Simulation summary

* Bi3Mg4Rb (P4/mmm, No. 123): Meep, on r²SCAN with the gap of HSE06 wire-grid extinction ratio at 193 nm 7.4 dB, wire-grid transmittance at 193 nm 25 %
* BiGaMg14 (P-6m2, No. 187): Meep, on r²SCAN wire-grid extinction ratio at 193 nm -2.0 dB, wire-grid transmittance at 193 nm 30 %
* CoNiO3 (R-3, No. 148): Meep, on r²SCAN wire-grid extinction ratio at 193 nm 12.7 dB, wire-grid transmittance at 193 nm 24 %
* Fe2P-type Mn2P (P-62m, No. 189): Meep, on r²SCAN wire-grid extinction ratio at 193 nm 25.9 dB, wire-grid transmittance at 193 nm 28 %
* Sc2SiSe (I41/amd): Meep, on r²SCAN wire-grid extinction ratio at 193 nm 23.6 dB, wire-grid transmittance at 193 nm 28 %
* BaSiO3 (C2/c, No. 15): Meep, on r²SCAN with the gap of HSE06 wire-grid extinction ratio at 193 nm 0.0 dB, wire-grid transmittance at 193 nm 96 %
* ScRu3Al2 (Cmmm), gap: HSE06, wavelength: 193, period: 100, width: 30, height: 150: Meep, on PBEsol wire-grid extinction ratio at 193 nm 20.5 dB, wire-grid transmittance at 193 nm 30 %
* Al8Ag3Y3 (Immm, No. 71): Meep, on r²SCAN wire-grid extinction ratio at 193 nm 10.7 dB, wire-grid transmittance at 193 nm 27 %